DFT results

1. Pd₄Te₃Se₂ (space group C2/m, No. 12): HSE06 computed electronic band gap 0.00 eV
2. CsTi(SO4)2 (space group P-1): HSE06 computed electronic band gap 3.00 eV
3. Fe₂Pd₆Ge (space group Fmmm, No. 69): HSE06 computed electronic band gap 0.00 eV
4. ZrB₁₂H₁₂ (space group C2/c, No. 15): HSE06 computed electronic band gap 1.28 eV